* clean Si₀.₅Ge₀.₅(100) with the p(2×2) buckled-dimer reconstruction, recoil ejection of Ge from the surface, kick along the outward normal to the Ge atom, which has 1 Ge-Ge and 2 Ge-Si bonds to the surface and lies 0.01 Å below the highest atom, 1.22 nm² cell at 0 K, one trajectory after a recoil of 7.778 eV: r²SCAN molecular dynamics greatest force pulling the Ge back 3.32 eV/Å, rise of the Ge at the greatest force 1.12 Å, angle of its flight from the normal (as the Ge comes clear) 54 degrees, kinetic energy of its lateral motion (as the Ge comes clear) 0.58 eV, kinetic energy of the slab (as the Ge comes clear) 0.62 eV, largest displacement in the slab (as the Ge comes clear) 0.88 Å